| crystal | case | functional | remark | zinc 2p core-level binding energy minus its mean value in the film without defects [eV] |
|---|---|---|---|---|
| amorphous Ga-Zn oxide (Ga:Zn = 1:5) | Zn atom (with a share of the trapped electrons; neighbours O at 1.97, 2.00 and 2.00 Å; nearest metal Zn at 2.35 Å; 4.81 Å from the defect) at interstitial H (charge -1; as a hydroxyl; nearest metals Zn at 2.4 Å, Zn at 2.5 Å, Zn at 2.6 Å, Zn at 2.6 Å and Zn at 2.8 Å) | r2SCAN ΔSCF | not checked against measurements; a learned potential made the glass; it may ionize in a larger cell; metals trap two of the electrons, and in HSE06 such forms are almost never as stable as charge +1; includes a lasting rearrangement of the glass; without the cell's charged background, about 0.2 eV higher per unit of positive charge | -0.32 |
| a-InZnO (In:Zn = 1:2) | Zn atom (with a share of the trapped electrons; neighbours O at 1.93 and 2.00 Å; nearest metal Zn at 2.55 Å; 1.6 Å from the defect) at an O vacancy holding one H (charge -1; as H on metal; the missing O was bonded to 4 Zn; nearest metals Zn at 1.6 Å, Zn at 1.6 Å, Zn at 1.8 Å, Zn at 2.1 Å and Zn at 3.3 Å) | LAK ΔSCF on r2SCAN geometries | not checked against measurements; a learned potential made the glass; it may ionize in a larger cell; metals trap two of the electrons, and in HSE06 such forms are almost never as stable as charge +1; without the cell's charged background, about 0.2 eV higher per unit of positive charge | 0.38 |